Calculated properties

Y3Ni2Au (P4/mmm) by r²SCAN -> intensity reflection coefficient at 450 nm 38 %, intensity reflection coefficient at 550 nm 41 %, intensity reflection coefficient at 633 nm 45 %, intensity reflection coefficient at 650 nm 47 %
Ge3 Li2 Sr2 (Cmcm, no. 63) by r²SCAN -> intensity reflection coefficient at 450 nm 40 %, intensity reflection coefficient at 550 nm 33 %, intensity reflection coefficient at 633 nm 30 %, intensity reflection coefficient at 650 nm 30 %
Cu1 Ge2 V1 (P4/nmm, no. 129) by r²SCAN -> intensity reflection coefficient at 450 nm 49 %, intensity reflection coefficient at 550 nm 56 %, intensity reflection coefficient at 633 nm 56 %, intensity reflection coefficient at 650 nm 57 %
As2 Hf1 Zr1 (P6_3mc, no. 186) by r²SCAN -> intensity reflection coefficient at 450 nm 38 %, intensity reflection coefficient at 550 nm 47 %, intensity reflection coefficient at 633 nm 54 %, intensity reflection coefficient at 650 nm 54 %
Ba1 Rh6 Sb4 (P-6m2, no. 187) by r²SCAN -> intensity reflection coefficient at 450 nm 45 %, intensity reflection coefficient at 550 nm 55 %, intensity reflection coefficient at 633 nm 53 %, intensity reflection coefficient at 650 nm 52 %
Ba4 I1 Pt2 (R-3m, no. 166) by r²SCAN+rVV10 -> intensity reflection coefficient at 450 nm 13 %, intensity reflection coefficient at 550 nm 13 %, intensity reflection coefficient at 633 nm 32 %, intensity reflection coefficient at 650 nm 35 %
Sc2 Sn3 Zn3 (Pmmm, no. 47) by r²SCAN -> intensity reflection coefficient at 450 nm 62 %, intensity reflection coefficient at 550 nm 68 %, intensity reflection coefficient at 633 nm 67 %, intensity reflection coefficient at 650 nm 66 %
Ca2Cu3Ga5 (Ibam) by r²SCAN -> intensity reflection coefficient at 450 nm 52 %, intensity reflection coefficient at 550 nm 69 %, intensity reflection coefficient at 633 nm 66 %, intensity reflection coefficient at 650 nm 65 %